First-principles data

SevenNet-0 (machine-learned potential) gives MgCdNF (P3m1, No. 156) (remark: without LO-TO splitting) a top zone-centre optical mode of 524 1/cm.